Relaxed structures from a DFT study of interstitial H in Ga7AlAs8 (F-43m)

They can include metastable forms and reference structures, such as a clean host or a free molecule. Learned potentials proposed many of the starting structures, and made any amorphous part.

A periodic cell (Al8As64Ga56H, atomic moments summing to 0.6 μB), relaxed in r2SCAN:
129
Lattice="-11.3396 0 11.3396 0 11.3396 11.3396 -11.3396 11.3396 0" pbc="T T T"
H -10.593 10.574 0.797
As -1.484 1.478 1.412
As -4.258 4.255 1.423
As -7.046 7.042 1.423
As -9.577 9.569 1.77
Ga -8.499 5.656 2.843
Ga -2.836 5.672 2.835
Ga -5.663 8.5 2.84
As -12.76 9.932 4.244
As -9.937 12.756 4.244
As -4.254 1.416 4.255
As -7.082 4.243 4.263
As -1.417 4.252 4.251
As -9.916 7.034 4.305
As -4.25 7.082 4.258
As -7.041 9.915 4.303
Ga -5.672 -0.001 5.671
Ga -2.835 2.835 5.671
Al -5.667 5.667 5.673
Ga -0.004 5.671 5.67
Ga -8.499 8.497 5.683
Ga -2.836 8.506 5.669
Al -11.342 11.338 5.668
Ga -5.649 11.34 5.694
Ga -8.515 14.177 5.66
As -7.089 1.414 7.09
As -9.921 4.248 7.094
As -4.255 4.249 7.089
As -12.759 7.089 7.082
As -7.081 7.077 7.095
As -1.418 7.089 7.088
As -15.592 9.92 7.086
As -9.924 9.924 7.083
As -4.253 9.918 7.091
As -12.757 12.755 7.084
As -7.095 12.759 7.078
As -9.926 15.592 7.086
Ga -8.507 5.669 8.51
Ga -2.836 5.667 8.504
Ga -11.339 8.505 8.5
Ga -5.673 8.503 8.508
Ga -14.174 11.34 8.505
Ga -8.507 11.34 8.5
Ga -17.01 14.172 8.508
Ga -11.343 14.173 8.504
As -9.931 1.468 9.872
As -7.09 4.25 9.927
As -12.771 4.269 9.913
As -15.6 7.089 9.922
As -9.928 7.087 9.922
As -4.253 7.085 9.924
As -18.434 9.931 9.919
As -12.757 9.921 9.922
As -7.09 9.925 9.919
As -1.473 9.927 9.872
As -15.595 12.753 9.925
As -9.923 12.758 9.922
As -4.274 12.767 9.91
As -12.758 15.593 9.922
As -7.094 15.599 9.918
As -9.937 18.432 9.92
Ga -8.521 2.84 11.34
Al -11.35 5.675 11.332
Ga -5.67 5.668 11.339
Ga -14.18 8.506 11.339
Ga -8.508 8.507 11.334
Ga -2.845 8.517 11.339
Al -17.011 11.336 11.34
Ga -11.34 11.34 11.339
Al -5.679 11.347 11.33
Ga -14.174 14.172 11.338
Ga -8.506 14.179 11.339
Al -11.341 17.007 11.339
Ga -5.654 16.989 11.339
As -9.931 4.264 12.75
As -4.267 9.929 12.749
As -18.433 12.755 12.747
As -12.759 18.43 12.746
As -12.761 7.088 12.753
As -7.091 7.088 12.752
As -15.597 9.923 12.757
As -9.924 9.921 12.757
As -12.757 12.757 12.758
As -7.089 12.759 12.753
As -15.592 15.591 12.757
As -9.923 15.596 12.757
Ga -11.345 2.843 14.158
Ga -8.509 5.672 14.171
Ga -11.347 8.506 14.172
Ga -5.674 8.506 14.171
Ga -14.181 11.34 14.173
Ga -8.509 11.345 14.172
Ga -2.848 11.341 14.161
Ga -17.017 14.175 14.168
Ga -11.34 14.179 14.175
Ga -5.674 14.171 14.175
Ga -14.177 17.015 14.17
Ga -19.764 11.359 14.256
Ga -11.363 19.755 14.26
As -9.929 7.088 15.589
As -12.763 9.925 15.59
As -7.091 9.925 15.589
As -15.601 12.757 15.59
As -9.928 12.757 15.593
As -18.432 15.594 15.587
As -12.761 15.595 15.59
As -15.599 18.429 15.589
Ga -8.509 8.505 17.005
Al -11.35 11.345 17.003
Ga -14.187 14.183 16.998
Ga -8.508 14.17 17.011
Al -17.016 17.012 17.003
Ga -11.341 16.982 17.035
Ga -14.176 19.848 17.001
As -9.931 9.927 18.414
As -12.77 12.764 18.41
As -15.602 15.599 18.419
As -18.43 18.429 18.421
Ga -11.344 8.52 19.836
Ga -8.522 11.339 19.837
Ga -14.205 11.356 19.818
Ga -17.026 14.184 19.832
Ga -11.362 14.198 19.819
Ga -19.853 17.017 19.84
Ga -14.187 17.021 19.834
Ga -17.016 19.847 19.842
Ga -11.528 11.523 22.506
Ga -14.213 14.208 22.661
Ga -19.771 19.766 22.654

A periodic cell (Al8As64Ga56H, charge +1), relaxed in r2SCAN:
129
Lattice="-11.3396 0 11.3396 0 11.3396 11.3396 -11.3396 11.3396 0" pbc="T T T"
As -10.151 9.708 1.19
As -1.431 1.424 1.428
As -4.252 4.253 1.427
As -7.081 7.074 1.431
H -9.297 10.598 2.12
As -4.253 1.416 4.253
As -7.083 4.249 4.261
As -1.418 4.25 4.259
As -9.917 7.079 4.26
As -4.249 7.085 4.258
As -12.759 9.927 4.266
As -7.025 9.886 4.312
As -9.939 12.819 4.303
Ga -2.84 2.833 5.674
Ga -11.343 5.665 5.685
Al -5.67 5.67 5.668
Ga -14.181 8.504 5.684
Ga -8.527 8.502 5.702
Al -11.335 11.328 5.69
As -7.086 1.416 7.087
As -9.917 4.25 7.091
As -4.257 4.255 7.084
As -12.755 7.089 7.096
As -7.083 7.084 7.089
As -1.423 7.078 7.081
As -15.594 9.929 7.093
As -9.924 9.93 7.106
As -4.246 9.911 7.095
As -12.755 12.757 7.084
As -7.082 12.762 7.112
As -9.931 15.601 7.097
Ga -11.347 2.845 8.503
Ga -14.174 5.665 8.508
Ga -8.506 5.673 8.507
Ga -17.004 8.503 8.505
Ga -11.338 8.503 8.517
Ga -5.678 8.508 8.511
Ga -14.17 11.341 8.506
Ga -8.5 11.34 8.525
Ga -17.005 14.172 8.5
Ga -11.34 14.169 8.509
Ga -14.175 17.001 8.504
As -9.917 1.42 9.913
As -12.751 4.259 9.933
As -7.083 4.251 9.919
As -15.585 7.091 9.926
As -9.916 7.089 9.926
As -4.26 7.079 9.915
As -18.419 9.932 9.926
As -12.754 9.926 9.927
As -7.082 9.923 9.936
As -1.45 9.899 9.892
As -15.592 12.756 9.921
As -9.921 12.76 9.93
As -4.248 12.756 9.928
As -12.759 15.583 9.923
As -7.087 15.595 9.931
As -9.939 18.397 9.895
Ga -14.18 2.847 11.337
Ga -8.526 2.862 11.337
Ga -16.997 5.667 11.34
Al -11.341 5.685 11.34
Ga -5.676 5.675 11.342
Ga -14.164 8.505 11.344
Ga -8.506 8.509 11.344
Ga -2.86 8.501 11.343
Al -16.99 11.333 11.343
Ga -11.335 11.339 11.345
Al -5.671 11.348 11.343
Ga -14.171 14.168 11.34
Ga -8.501 14.174 11.348
Al -11.345 16.994 11.34
As -18.381 12.815 12.742
As -15.588 15.598 12.746
As -12.795 18.391 12.745
As -9.92 4.276 12.758
As -12.755 7.088 12.764
As -7.085 7.093 12.759
As -15.577 9.933 12.757
As -9.921 9.924 12.761
As -4.265 9.924 12.756
As -12.75 12.759 12.758
As -7.088 12.753 12.762
As -9.928 15.588 12.755
Ga -11.339 2.863 14.155
Ga -14.171 5.671 14.176
Ga -8.498 5.684 14.182
Ga -16.975 8.499 14.154
Ga -11.337 8.509 14.175
Ga -14.155 11.341 14.18
Ga -8.504 11.341 14.178
Ga -2.847 11.33 14.177
Ga -16.967 14.217 14.199
Ga -11.334 14.172 14.18
Ga -5.674 14.172 14.175
Ga -14.191 16.994 14.186
Ga -8.507 16.989 14.178
Ga -17.008 19.845 14.181
Ga -11.421 19.765 14.217
Ga -19.531 11.639 14.488
As -9.92 7.094 15.595
As -12.747 9.924 15.601
As -7.087 9.923 15.594
As -15.571 12.761 15.598
As -9.919 12.755 15.593
As -18.419 15.61 15.603
As -12.752 15.594 15.594
As -15.587 18.43 15.594
Ga -11.335 5.674 17.005
Ga -14.168 8.507 17.004
Al -11.338 11.349 17.009
Ga -5.671 11.338 17.009
Ga -14.164 14.186 17.023
Ga -8.506 14.171 17.009
Al -17.002 17.026 17.018
Ga -19.84 19.847 17.013
Ga -16.97 11.363 17.052
Ga -19.821 14.218 17.055
As -9.926 9.926 18.417
As -12.757 12.754 18.432
As -15.596 15.598 18.427
As -18.429 18.428 18.433
Ga -11.338 8.501 19.821
Ga -14.188 11.348 19.836
Ga -8.504 11.333 19.833
Ga -19.836 17 19.838
Ga -16.997 14.186 19.86
Ga -11.427 11.388 22.599
Ga -19.798 19.765 22.607

A periodic cell (Al8As64Ga56H, charge +1), relaxed in r2SCAN:
129
Lattice="-11.3396 0 11.3396 0 11.3396 11.3396 -11.3396 11.3396 0" pbc="T T T"
H -10.484 10.643 0.7
As -1.469 1.471 1.439
As -4.261 4.261 1.426
As -7.045 7.047 1.438
As -9.689 9.709 1.643
As -4.252 1.418 4.254
As -7.077 4.248 4.264
As -1.413 4.249 4.253
As -9.906 7.066 4.274
As -4.238 7.081 4.258
As -12.763 9.937 4.259
As -7.045 9.903 4.292
As -9.922 12.764 4.257
Al -5.666 5.675 5.672
Ga -8.503 8.505 5.693
Al -11.339 11.348 5.676
Ga -14.173 14.175 5.674
As -7.088 1.417 7.091
As -9.915 4.27 7.069
As -4.255 4.254 7.084
As -12.76 7.095 7.083
As -7.083 7.081 7.095
As -1.416 7.084 7.089
As -15.594 9.927 7.087
As -9.928 9.929 7.084
As -4.261 9.913 7.077
As -12.759 12.757 7.088
As -7.091 12.759 7.088
As -9.926 15.592 7.088
Ga -8.507 5.675 8.511
Ga -11.34 8.51 8.503
Ga -5.676 8.509 8.511
Ga -14.173 11.341 8.506
Ga -8.507 11.339 8.505
Ga -17.004 14.174 8.505
Ga -11.342 14.174 8.506
Ga -14.172 17.002 8.505
As -9.906 1.478 9.863
As -7.088 4.25 9.922
As -12.763 4.273 9.917
As -15.593 7.095 9.917
As -9.923 7.094 9.918
As -4.254 7.084 9.918
As -18.422 9.932 9.923
As -12.756 9.924 9.921
As -7.088 9.928 9.924
As -1.47 9.893 9.869
As -15.59 12.758 9.921
As -9.923 12.758 9.92
As -4.261 12.767 9.915
As -12.755 15.593 9.926
As -7.09 15.593 9.922
As -9.924 18.425 9.921
Al -11.347 5.691 11.331
Ga -5.674 5.673 11.343
Ga -14.174 8.509 11.338
Ga -8.508 8.512 11.336
Al -17.002 11.346 11.339
Ga -11.341 11.344 11.338
Al -5.683 11.355 11.331
Ga -14.173 14.174 11.338
Ga -8.508 14.176 11.339
Al -11.34 17.008 11.338
Ga -8.508 2.861 11.362
Ga -2.866 8.504 11.358
As -9.929 4.28 12.75
As -4.278 9.93 12.748
As -12.766 18.423 12.747
As -12.759 7.093 12.756
As -7.091 7.092 12.753
As -15.593 9.927 12.751
As -9.926 9.926 12.754
As -18.422 12.765 12.752
As -12.758 12.758 12.756
As -7.092 12.76 12.756
As -15.593 15.593 12.752
As -9.928 15.594 12.751
Ga -11.313 2.86 14.172
Ga -14.165 5.672 14.173
Ga -8.5 5.679 14.179
Ga -16.981 8.501 14.178
Ga -11.342 8.512 14.171
Ga -5.678 8.505 14.177
Ga -14.173 11.339 14.172
Ga -8.509 11.343 14.171
Ga -2.863 11.32 14.173
Ga -17.009 14.188 14.177
Ga -11.34 14.176 14.171
Ga -5.675 14.17 14.174
Ga -14.185 17.009 14.176
Ga -8.501 16.984 14.177
Ga -11.394 19.779 14.243
Ga -19.753 11.385 14.263
As -9.925 7.092 15.588
As -12.755 9.928 15.593
As -7.09 9.927 15.589
As -15.591 12.761 15.585
As -9.923 12.761 15.587
As -18.426 15.599 15.594
As -12.758 15.596 15.586
As -15.595 18.431 15.588
Ga -11.334 5.672 17.008
Ga -14.164 8.508 17.006
Ga -8.502 8.504 17.002
Ga -5.673 11.339 17.009
Ga -16.993 11.358 17.023
Al -11.347 11.355 16.997
Ga -19.84 14.187 17.013
Ga -14.184 14.188 17.001
Ga -8.505 14.17 17.004
Al -17.014 17.021 17.006
Ga -11.351 17.009 17.012
Ga -14.185 19.847 17.009
As -9.931 9.929 18.401
As -12.765 12.768 18.414
As -15.602 15.602 18.417
As -18.432 18.43 18.425
Ga -11.315 8.504 19.819
Ga -8.508 11.317 19.821
Ga -14.213 11.361 19.805
Ga -17.015 14.186 19.835
Ga -11.362 14.228 19.797
Ga -19.843 17.008 19.838
Ga -14.185 17.02 19.832
Ga -17.011 19.847 19.836
Ga -11.643 11.636 22.378
Ga -19.755 19.761 22.645
Ga -14.212 14.219 22.66
Ga -16.993 16.997 22.665

A periodic cell (Al4As32Ga28H, charge +1), relaxed in r2SCAN with forces of up to 0.11 eV/Å left:
65
Lattice="0 11.3396 0 -11.3396 0 0 0 0 11.3396" pbc="T T T"
Ga -11.338 0.013 0.011
Al -5.684 0.014 0.01
Ga -8.506 2.845 0.008
As -7.091 1.432 1.427
As -1.425 1.431 1.423
As -4.294 4.233 1.392
As -9.92 4.278 1.416
As -7.098 7.106 1.422
As -1.385 7.158 1.373
As -9.922 9.935 1.426
As -4.26 9.946 1.422
Ga -3.133 5.996 2.532
Ga -8.506 0.015 2.842
Ga -2.839 0.014 2.838
Ga -11.273 2.796 2.798
Ga -8.507 5.687 2.84
Ga -5.714 8.563 2.832
Ga -5.695 2.841 2.868
Ga -11.337 8.544 2.865
H -2.063 5.067 3.705
As -9.917 1.407 4.276
As -4.263 1.419 4.261
As -7.106 4.264 4.261
As -9.926 7.097 4.262
As -4.32 7.143 4.284
As -7.107 9.948 4.27
As -1.424 9.947 4.261
As -1.211 4.06 4.502
Ga -5.675 0.004 5.686
Al -0.004 0.001 5.689
Ga -8.498 2.835 5.681
Al -5.7 5.659 5.684
Ga -8.508 8.516 5.681
Ga -2.824 8.528 5.671
Ga -2.893 2.776 5.753
Ga -11.25 5.712 5.784
As -7.086 1.422 7.1
As -1.41 1.407 7.121
As -9.877 4.247 7.145
As -4.265 4.27 7.104
As -7.09 7.099 7.096
As -1.426 7.103 7.102
As -9.922 9.932 7.096
As -4.252 9.928 7.096
Ga -8.505 0.006 8.514
Ga -2.845 0.006 8.52
Ga -11.336 2.839 8.525
Ga -5.673 2.84 8.518
Ga -8.488 5.69 8.539
Ga -2.839 5.683 8.514
Ga -11.336 8.52 8.511
Ga -5.676 8.518 8.509
As -9.92 1.423 9.937
As -4.262 1.421 9.935
As -7.088 4.258 9.935
As -1.421 4.265 9.92
As -9.931 7.099 9.933
As -4.258 7.102 9.928
As -7.089 9.934 9.93
As -1.407 9.95 9.918
Ga -2.824 2.84 11.321
Ga -5.698 5.689 11.328
Al -0.003 5.667 11.326
Ga -8.512 8.52 11.338
Ga -2.848 8.564 11.308

A periodic cell (Al8As64Ga56H, charge +1), relaxed in r2SCAN:
129
Lattice="-11.3396 0 11.3396 0 11.3396 11.3396 -11.3396 11.3396 0" pbc="T T T"
As -1.428 1.407 1.413
As -4.308 4.216 1.359
As -7.11 7.095 1.415
As -9.929 9.927 1.418
H -2.064 5.032 3.681
As -4.26 1.409 4.249
As -7.107 4.259 4.254
As -9.93 7.092 4.251
As -4.303 7.153 4.267
As -12.756 9.918 4.258
As -7.1 9.937 4.26
As -9.898 12.739 4.27
As -1.189 4.045 4.485
Al -5.692 5.663 5.662
Ga -8.51 8.503 5.669
Al -11.342 11.329 5.671
Ga -14.222 14.105 5.749
As -7.096 1.42 7.086
As -9.928 4.258 7.085
As -4.269 4.265 7.089
As -12.758 7.092 7.081
As -7.086 7.089 7.084
As -1.423 7.092 7.102
As -15.593 9.925 7.085
As -9.924 9.92 7.085
As -4.258 9.919 7.089
As -12.742 12.731 7.121
As -7.077 12.748 7.095
As -9.879 15.569 7.134
Ga -5.683 2.837 8.509
Ga -8.508 5.675 8.501
Ga -11.34 8.504 8.499
Ga -5.674 8.503 8.51
Ga -14.185 11.333 8.517
Ga -8.504 11.332 8.506
Ga -11.339 14.172 8.534
Ga -14.176 17.004 8.518
As -9.926 1.423 9.914
As -12.759 4.264 9.906
As -7.093 4.262 9.922
As -15.596 7.094 9.903
As -9.924 7.091 9.922
As -4.254 7.088 9.924
As -18.428 9.929 9.926
As -12.747 9.934 9.915
As -7.085 9.925 9.927
As -1.425 9.926 9.925
As -9.914 12.749 9.934
As -15.594 12.765 9.917
As -4.256 12.755 9.92
As -12.757 15.595 9.935
As -7.087 15.581 9.924
As -9.926 18.428 9.92
Ga -8.506 2.837 11.333
Al -11.347 5.667 11.318
Ga -5.671 5.671 11.341
Ga -8.501 8.503 11.337
Ga -14.2 8.554 11.297
Ga -11.342 11.344 11.349
Al -5.67 11.341 11.34
Al -17.02 11.361 11.331
Ga -14.181 14.178 11.34
Al -11.343 17.019 11.341
Ga -14.174 19.844 11.344
Ga -8.509 14.18 11.351
As -9.924 4.271 12.746
As -12.746 7.148 12.709
As -15.605 9.946 12.748
As -7.086 7.089 12.757
As -9.921 9.919 12.756
As -4.26 9.922 12.752
As -18.435 12.764 12.758
As -12.759 12.765 12.756
As -7.088 12.754 12.755
As -15.594 15.596 12.757
As -9.936 15.595 12.752
As -12.761 18.424 12.758
Ga -14.484 5.962 13.866
Ga -22.607 14.109 14.123
Ga -11.338 8.529 14.198
Ga -17.055 8.554 14.152
Ga -19.842 11.338 14.167
Ga -8.508 11.343 14.177
Ga -14.182 11.355 14.169
Ga -17.013 14.18 14.17
Ga -11.343 14.18 14.177
Ga -5.701 14.172 14.198
Ga -19.832 17.008 14.176
Ga -14.177 17.012 14.175
Ga -8.525 17.011 14.17
Ga -17.006 19.844 14.176
Ga -11.347 19.845 14.17
Ga -14.176 22.661 14.177
As -9.912 7.091 15.593
As -12.76 9.944 15.59
As -7.089 9.923 15.587
As -15.596 12.767 15.59
As -9.927 12.759 15.588
As -18.419 15.597 15.596
As -12.76 15.595 15.591
As -15.592 18.426 15.59
Ga -14.154 8.53 17.011
Ga -8.5 8.517 17.018
Ga -17.003 11.345 17.006
Ga -5.684 11.335 17.015
Al -11.343 11.355 17.01
Ga -19.818 14.173 17.012
Ga -14.175 14.181 17.008
Ga -8.518 14.174 17.009
Al -17.01 17.02 17.009
Ga -11.345 17.011 17.005
Ga -14.181 19.844 17.005
Ga -22.585 17.05 17.112
As -9.934 9.931 18.42
As -12.764 12.759 18.425
As -15.601 15.596 18.416
As -18.431 18.426 18.429
Ga -14.175 11.342 19.842
Ga -8.508 11.336 19.843
Ga -17.001 14.178 19.84
Ga -11.344 14.177 19.834
Ga -14.18 17.013 19.825
Ga -17.022 19.856 19.837
Ga -11.336 8.52 19.852
Ga -19.825 17.021 19.869
Ga -14.152 14.168 22.647
Ga -17.046 17.036 22.646
Ga -11.337 11.34 22.668
Ga -19.858 19.857 22.669

A periodic cell (Al4As32Ga28H, charge -1), relaxed in r2SCAN with forces of up to 0.28 eV/Å left:
65
Lattice="0 11.3396 0 -11.3396 0 0 0 0 11.3396" pbc="T T T"
Ga -8.492 2.824 0.01
Ga -2.848 8.515 0.012
Al -5.673 11.337 0.01
As -7.092 1.395 1.439
As -1.418 1.42 1.41
As -9.92 4.247 1.393
As -4.25 4.251 1.41
As -7.067 7.102 1.403
As -1.423 7.09 1.394
As -9.908 9.944 1.403
As -4.276 9.918 1.439
Ga -2.838 0 2.83
Ga -11.337 2.841 2.825
Ga -5.67 2.832 2.831
Ga -8.498 5.668 2.783
Ga -2.83 5.673 2.824
Ga -0.001 8.513 2.783
Ga -5.724 8.543 2.893
Ga -8.466 11.286 2.894
As -9.967 7.043 4.148
As -9.919 1.421 4.237
As -1.433 4.239 4.245
As -7.085 4.268 4.24
As -4.248 7.092 4.237
As -1.402 9.925 4.239
As -4.276 1.394 4.254
As -7.226 9.784 4.39
Ga -5.728 11.282 5.627
Al -0.009 0.033 5.657
Ga -8.501 2.834 5.657
Ga -2.849 2.821 5.661
Ga -11.33 5.679 5.654
Al -5.634 5.659 5.656
Ga -2.835 8.509 5.657
Ga -8.846 8.161 6.015
H -9.788 7.218 6.961
As -7.065 1.432 7.072
As -1.422 1.431 7.078
As -4.238 4.248 7.08
As -9.911 4.251 7.07
As -6.97 7.052 7.125
As -1.417 7.099 7.072
As -4.238 9.946 7.071
As -9.961 10.032 7.128
Ga -8.49 0.048 8.505
Ga -2.827 0.013 8.506
Ga -11.327 2.843 8.488
Ga -5.66 2.845 8.507
Ga -8.501 5.705 8.47
Ga -2.826 5.682 8.488
Ga -11.313 8.511 8.482
Ga -5.619 8.522 8.507
As -9.918 1.435 9.928
As -4.257 1.414 9.928
As -7.093 4.248 9.923
As -1.406 4.263 9.908
As -9.912 7.097 9.925
As -4.236 7.091 9.928
As -7.077 9.933 9.905
As -1.428 9.92 9.927
Ga -0.003 0.005 11.327
Ga -2.828 2.841 11.325
Al -11.33 5.68 11.327
Ga -5.666 5.667 11.327
Ga -8.497 8.513 11.331

A periodic cell (Al4As32Ga28H, charge +1), relaxed in HSE06:
65
Lattice="0 11.3396 0 -11.3396 0 0 0 0 11.3396" pbc="T T T"
Al -5.676 0.021 0.004
Ga -8.501 2.88 0.02
Al -0.009 5.689 0.002
Ga -2.865 8.521 0.022
H -10.402 10.736 0.714
As -7.084 1.442 1.414
As -9.924 4.289 1.416
As -4.256 4.28 1.429
As -7.05 7.074 1.432
As -1.43 7.102 1.411
As -4.272 9.942 1.42
As -1.471 1.485 1.45
As -9.698 9.735 1.638
Ga -2.865 0.003 2.841
Ga -11.313 2.871 2.839
Ga -5.672 2.86 2.838
Ga -8.499 5.684 2.842
Ga -2.835 5.688 2.847
Ga -8.408 0.056 2.93
Ga -5.652 8.51 2.852
Ga -0.068 8.474 2.893
As -9.929 1.431 4.263
As -4.255 1.443 4.255
As -7.085 4.273 4.258
As -1.411 4.269 4.252
As -9.915 7.1 4.264
As -4.251 7.091 4.271
As -7.039 9.927 4.3
As -1.432 9.954 4.263
Ga -5.649 0.028 5.694
Al -0.009 0.022 5.676
Ga -8.503 2.855 5.666
Ga -2.838 2.862 5.667
Al -5.675 5.682 5.681
Ga -0.004 5.69 5.672
Ga -8.498 8.519 5.68
Ga -2.837 8.517 5.675
As -7.085 1.444 7.09
As -1.421 1.444 7.081
As -9.907 4.291 7.073
As -4.252 4.275 7.088
As -7.085 7.104 7.093
As -1.413 7.109 7.091
As -9.923 9.946 7.074
As -4.253 9.934 7.088
Ga -8.501 0.005 8.48
Ga -2.867 0.036 8.477
Ga -5.668 2.859 8.504
Ga -0.014 2.902 8.461
Ga -8.502 5.696 8.51
Ga -2.839 5.696 8.501
Ga -11.313 8.521 8.488
Ga -5.672 8.525 8.504
As -4.265 1.435 9.928
As -9.892 1.496 9.866
As -7.086 4.272 9.922
As -1.422 4.283 9.919
As -9.93 7.101 9.931
As -4.256 7.108 9.921
As -1.468 9.908 9.879
As -7.083 9.953 9.918
Ga -0.315 0.333 11.027
Ga -2.871 2.89 11.327
Ga -5.655 5.675 11.336
Ga -8.42 8.448 11.301

A periodic cell (Al4As32Ga28H, net moment 1 μB), relaxed in HSE06 with forces of up to 0.20 eV/Å left:
65
Lattice="0 11.3396 0 -11.3396 0 0 0 0 11.3396" pbc="T T T"
Ga -8.506 2.869 0
Ga -5.659 5.675 0.004
H -10.717 10.55 0.819
As -7.076 1.449 1.411
As -1.484 1.526 1.417
As -9.915 4.295 1.409
As -4.25 4.295 1.422
As -7.045 7.076 1.428
As -1.408 7.128 1.409
As -4.253 9.953 1.412
As -9.592 9.647 1.717
Ga -2.838 0.032 2.822
Ga -11.331 2.879 2.821
Ga -5.656 2.861 2.833
Ga -8.491 5.686 2.844
Ga -2.828 5.711 2.832
Ga -5.655 8.529 2.835
Ga -8.418 0.054 2.91
Ga -11.337 8.444 2.921
As -9.936 1.438 4.247
As -1.414 4.282 4.245
As -1.408 9.956 4.238
As -4.252 1.438 4.256
As -7.074 4.268 4.257
As -9.912 7.052 4.31
As -4.251 7.108 4.26
As -7.045 9.938 4.288
Ga -5.659 0.021 5.689
Al -0.006 0.025 5.67
Ga -8.51 2.857 5.661
Ga -2.837 2.867 5.657
Al -5.668 5.69 5.673
Ga -0.008 5.665 5.7
Ga -8.492 8.52 5.675
Ga -2.826 8.534 5.657
As -7.09 1.447 7.082
As -1.423 1.451 7.072
As -9.913 4.272 7.093
As -4.251 4.28 7.084
As -7.074 7.109 7.095
As -1.415 7.118 7.085
As -4.251 9.944 7.07
As -9.913 9.955 7.071
Ga -8.507 0.026 8.496
Ga -2.876 0.042 8.464
Ga -5.679 2.869 8.497
Ga -0.01 2.878 8.485
Ga -8.51 5.706 8.505
Ga -2.837 5.705 8.498
Ga -11.333 8.547 8.486
Ga -5.656 8.531 8.503
As -1.482 9.95 9.842
As -4.272 1.448 9.915
As -9.915 1.484 9.883
As -7.091 4.284 9.918
As -1.421 4.29 9.915
As -9.936 7.121 9.925
As -4.252 7.108 9.926
As -7.078 9.953 9.913
Ga -0.244 0.234 11.136
Al -5.671 0.026 11.337
Ga -2.878 2.901 11.322
Al -0.007 5.698 11.338
Ga -8.417 8.454 11.312
Ga -2.838 8.543 11.332

A periodic cell (Al4As32Ga28H, charge -1), relaxed in HSE06 with forces of up to 0.24 eV/Å left:
65
Lattice="0 11.3396 0 -11.3396 0 0 0 0 11.3396" pbc="T T T"
Al -0.024 5.668 0.005
Ga -2.843 8.496 0.007
Al -5.672 11.316 0.006
As -7.099 1.399 1.385
As -1.427 1.407 1.409
As -9.941 4.242 1.384
As -4.235 4.258 1.397
As -7.081 7.104 1.396
As -1.45 7.062 1.434
As -9.934 9.914 1.408
As -4.278 9.889 1.434
Ga -8.522 0.005 2.824
Ga -11.334 2.818 2.824
Ga -5.666 2.817 2.77
Ga -8.522 5.674 2.77
Ga -0.022 8.497 2.825
Ga -2.844 11.318 2.825
Ga -2.913 5.705 2.894
Ga -5.636 8.427 2.894
As -7.118 4.222 4.114
As -4.251 1.421 4.233
As -1.415 4.26 4.217
As -9.92 7.087 4.232
As -7.081 9.924 4.218
As -9.939 1.4 4.258
As -1.452 9.889 4.259
As -4.422 6.918 4.408
Ga -2.79 2.82 5.648
Ga -8.469 2.87 5.636
Ga -2.911 8.429 5.621
Ga -8.521 8.549 5.647
Ga -0.006 5.67 5.652
Ga -5.67 11.334 5.652
Al -0.023 11.316 5.653
Al -5.99 5.35 5.968
H -6.977 4.362 6.961
As -7.075 1.425 7.061
As -1.402 1.4 7.079
As -4.139 4.222 7.099
As -9.915 4.264 7.06
As -1.416 7.103 7.065
As -7.118 7.202 7.099
As -9.938 9.938 7.08
As -4.237 9.926 7.065
Ga -8.495 0.014 8.478
Ga -2.839 0.004 8.503
Ga -11.327 2.844 8.477
Ga -5.649 2.865 8.459
Ga -8.476 5.691 8.458
Ga -2.792 5.673 8.504
Ga -11.335 8.5 8.503
Ga -5.666 8.548 8.504
As -9.923 1.418 9.906
As -4.273 1.397 9.923
As -1.403 4.243 9.922
As -7.077 4.264 9.897
As -9.942 7.069 9.924
As -4.25 7.089 9.903
As -7.097 9.937 9.921
As -1.426 9.913 9.918
Ga -8.495 2.845 11.309
Ga -2.841 2.819 11.316
Ga -5.669 5.669 11.327
Ga -8.521 8.5 11.317
Ga -0.005 11.336 11.327

A periodic cell (Al4As32Ga28H, charge +1), relaxed in DD-RSH-CAM:
65
Lattice="0 11.3396 0 -11.3396 0 0 0 0 11.3396" pbc="T T T"
Al -5.676 0.021 0.004
Ga -8.501 2.88 0.02
Al -0.011 5.688 0.002
Ga -2.867 8.519 0.022
H -10.391 10.746 0.71
As -7.082 1.44 1.41
As -9.927 4.293 1.413
As -4.256 4.279 1.429
As -7.052 7.076 1.432
As -1.429 7.098 1.408
As -4.276 9.945 1.417
As -1.469 1.482 1.455
As -9.703 9.74 1.633
Ga -2.867 0.002 2.842
Ga -11.312 2.871 2.839
Ga -5.673 2.86 2.838
Ga -8.5 5.685 2.841
Ga -2.836 5.687 2.848
Ga -8.409 0.057 2.929
Ga -5.652 8.509 2.852
Ga -0.072 8.478 2.889
As -9.933 1.428 4.266
As -4.256 1.444 4.255
As -7.083 4.276 4.26
As -1.41 4.269 4.253
As -9.916 7.104 4.26
As -4.255 7.088 4.274
As -7.04 9.927 4.299
As -1.431 9.958 4.267
Ga -5.648 0.028 5.694
Al -0.01 0.022 5.677
Ga -8.503 2.854 5.666
Ga -2.838 2.861 5.667
Al -5.676 5.681 5.681
Ga -0.004 5.691 5.67
Ga -8.499 8.519 5.679
Ga -2.838 8.516 5.676
As -7.085 1.444 7.09
As -1.418 1.441 7.08
As -9.906 4.293 7.071
As -4.254 4.277 7.085
As -7.082 7.102 7.089
As -1.412 7.109 7.091
As -9.926 9.949 7.07
As -4.252 9.934 7.089
Ga -8.501 0.005 8.48
Ga -2.864 0.033 8.48
Ga -5.666 2.858 8.505
Ga -0.012 2.902 8.462
Ga -8.502 5.696 8.51
Ga -2.838 5.695 8.501
Ga -11.312 8.521 8.487
Ga -5.672 8.525 8.504
As -4.266 1.431 9.932
As -9.889 1.495 9.867
As -7.086 4.272 9.921
As -1.419 4.284 9.922
As -9.935 7.098 9.934
As -4.257 7.108 9.92
As -1.466 9.902 9.882
As -7.081 9.957 9.92
Ga -0.313 0.329 11.03
Ga -2.869 2.888 11.329
Ga -5.656 5.675 11.336
Ga -8.422 8.45 11.299
